DFT results

Nb₆Tc₇Al (R3̄), (077̄2) slab
functional: r2SCAN
work function φ: 3.95 eV

KLa₄Te₅ (R3̄m), (101̄7) slab
functional: r2SCAN+rVV10
work function φ: 2.78 eV

ScNb₂C₃ (P3̄m1), (011̄2) slab
functional: r2SCAN
work function φ: 3.79 eV

C54 titanium digermanide, (111) slab
functional: r2SCAN+rVV10
work function φ: 4.47 eV

PdPtIn₂ (P4/mmm), (110) slab
functional: r2SCAN
work function φ: 4.57 eV

NaSr₂Y₃Ag₃Te₉ (Pnma), (100) slab
functional: r2SCAN
work function φ: 5.20 eV

Y₂Ni₂S (R3̄m), (011̄5) slab
functional: PBEsol
work function φ: 3.49 eV

FeMoN₂ (P6₃/mmc), (101̄3) slab
functional: r2SCAN
work function φ: 4.00 eV

Sr₂BiO₄ (Pbam), (011) slab
functional: r2SCAN+rVV10
work function φ: 3.60 eV

TbOs2P (P21/c), (001) surface
functional: r2SCAN
work function φ: 2.38 eV

TiGe (Pnma), (210) slab
functional: PBEsol
work function φ: 4.37 eV

Mo₃N₅ (Cmcm), (011) slab
functional: r2SCAN+rVV10
work function φ: 4.95 eV

MgNiIr₅CdB₂ (Cmmm), (010) slab, spin polarization neglected
functional: r2SCAN+U
work function φ: 5.04 eV

Zr₂Ir (I4/mcm), (112) slab
functional: r2SCAN
work function φ: 3.80 eV

Ta₄FeSi (P4/mcc), (001) slab
functional: r2SCAN
work function φ: 4.41 eV

Ni4Ge3Si (P21/m), (001) surface, no spin
functional: r2SCAN+rVV10
work function φ: 4.61 eV

WAl₃ (I4/mmm), (112) slab
functional: r2SCAN
work function φ: 4.50 eV

LiCuAl₂ (Fm3̄m), (100) slab
functional: r2SCAN
work function φ: 3.46 eV

TmZrGa₄ (C2/m), (101̄) slab
functional: r2SCAN
work function φ: 4.40 eV

BaNiCu4 (P-6m2), (11-20) surface, no spin
functional: r2SCAN
work function φ: 3.32 eV

LiCu₂Se₂ (P4̄2₁m), (001) slab
functional: r2SCAN
work function φ: 5.49 eV

Ta₂NbW₂Re₄ (I4/mmm), (114) slab
functional: r2SCAN
work function φ: 4.26 eV

Y2CdGa3Ge (Cmcm), (111) surface
functional: r2SCAN
work function φ: 4.03 eV

Pr2Ru3Ge5 (P4/mnc), (101) surface
functional: r2SCAN
work function φ: 3.52 eV

TiTa₂Au₂C₂ (R3̄m), (0001) slab
functional: r2SCAN
work function φ: 4.22 eV

MnNi₂Pt₃ (Cmmm), (131) slab
functional: r2SCAN
work function φ: 4.87 eV

CaNi₂Si₂ (I4/mmm), (102) slab, spin polarization neglected
functional: r2SCAN
work function φ: 3.48 eV

LiRhAl₂ (Cmme), (001) slab
functional: r2SCAN
work function φ: 2.74 eV

MnPt (Pnma), (001) surface
functional: r2SCAN
work function φ: 4.44 eV

Ra₆Pt₂Se (C2/m), (001) slab
functional: r2SCAN
work function φ: 2.60 eV

Gd₃In₅ (Cmcm), (112) slab
functional: r2SCAN
work function φ: 3.90 eV

Zn₂GeTe₄ (P3̄m1), (101̄6) slab
functional: r2SCAN+rVV10
work function φ: 5.28 eV